Computed values

Task: estimate the r2SCAN+rVV10 result for the band of the bend of OH bonded to Si (mixed with the motion of the slab's own bonds; Si-O stretch of OH bonded to Si; the 3rd highest in wavenumber of 4 such; one mode per cell) at the reacting site before the step O-H* + SiMe2(NMe2)2 → O-SiMe(NMe2)2* + CH4 on a-SiO2 (4.1 OH/nm²) (1.5 nm² cell) (remark: such values missed their lab check in r2SCAN+rVV10; one small patch, and a learned potential made the glass; less sure, as it couples to atoms that were held).
Answer: harm. freq. 870 1/cm

Q: What does rev-vdW-DF2 give for the band of the bend of GeH bonded to three Si (2 modes per cell) at the reacting site before the step I* + H* → HI(g) (at facing atoms of two dimer rows (Si-I and Ge-H)) on (2×1) Si(001) with H termination everywhere else (2.4 nm² cell)?
A: The intensity-weighted average harmonic wavenumber is 539 1/cm.